First-principles data

r2SCAN run on Pd5Sr (P6/mmm) finished: formation energy = -0.39 eV/atom
r2SCAN, without spin-orbit coupling, averaged at 300 K run on LiCa4Sb2N (I-4m2) finished: mean hole mass = 0.33 mₑ
a learned potential, on a structure that the potential relaxed and DFT didn't run on HNZr (P2_1/c) finished: volume by a learned potential, on a structure that it relaxed and DFT didn't = 12.06 Å³ per atom, formation energy by a learned potential, on a structure that it relaxed and DFT didn't = -1.070 eV per atom, energy above rivals by a learned potential, on a structure that it relaxed and DFT didn't = 208 meV per atom
r2SCAN run on gersdorffite (AsNiS) (P2_13) finished: width of the hyperbolic range of photon energy = 0.00 eV, chroma C* = 6, lightness L* = 71, redness a* = 3, yellowness b* = -5, least plasma energy over polarisations = 2.98 eV
r2SCAN+rVV10 run on H6RuSr2 (Fm-3m) finished: density = 4.35 g/cm³, energy above competing phases = -252 meV/atom, cohesive energy = 3.44 eV/atom; vs lab value: density = 4.25 g/cm³ (fluorite-type metal lattice)
phonons alone in r2SCAN, at 300 K run on NaO3W (Im-3) finished: mean free path of electrons at 300 K in r2SCAN = 18.3 nm
PBEsol run on La2Cu (Pnma) finished: coherence length without defects = 45 nm, product of λ and the phonons' mean square energy = 65 meV², spread of the superconducting gap over the Fermi surface = 17 %, London penetration depth without defects = 101 nm, logarithmic mean energy of the phonons that couple = 6.7 meV
r2SCAN+rVV10 run on HfNi2Te2 (P-3m1) finished: net magnetic moment = 0.00 μB/atom